When ZnSe (P63mc) is measured, the band gap is 2.8 eV (wurtzite). With HSE, we obtain for wurtzite ZnSe a calculated band-gap energy of 2.48 eV. With GGA-PBEsol, we obtain for Ruddlesden-Popper Sr3Fe2O6 (I4/mmm) (+3% shear strain between [001] and [110]) (remark: not the ground state) a calculated band-gap energy of 0.00 eV. Calculations on Ge1 Hg1 Mg2 (Fm-3m) with HSE yield a calculated band-gap energy of 0.00 eV. Calculations on Ag4 Ge2 S5 Te1 (Cm) with HSE yield a calculated band-gap energy of 1.59 eV. With r2SCAN0, we obtain for Fe2 Os1 P8 Ru1 (C2/m) (+2% uniaxial strain along [001], other dimensions held) a calculated band-gap energy of 2.41 eV. Calculations on Al5 As2 Sb3 (Cm) (+1.5% biaxial strain in the (001) plane) with HSE yield a calculated band-gap energy of 1.70 eV. With r²SCAN, we obtain for Hf6Se5S (P-62m) a calculated band-gap energy of 0.00 eV. With GFN1-xTB (tight binding), we obtain for Mo1 Nb1 S3 Se1 (P3m1) (+1.5% uniaxial strain along [11-20]) (remark: doubtful: it relaxed to a cell whose proportions differ from the given one's by over 8%) a calculated band-gap energy of 0.00 eV. Experimentally, SiC (F-43m) has a band gap of 2.3 eV (3C, indirect). Calculations on 3C-SiC (F-43m) with B3LYP yield a calculated band-gap energy of 2.99 eV. Calculations on Sc2InAlN4 (R-3m) (+1.5% biaxial strain in the (0001) plane, other dimensions held) with r2SCAN+rVV10 yield a calculated band-gap energy of 1.77 eV. Calculations on AlSiS (R-3m) with PBE0 yield a calculated band-gap energy of 2.17 eV. With HSE, we obtain for As1 Ti2 (P-62m) a calculated band-gap energy of 0.00 eV.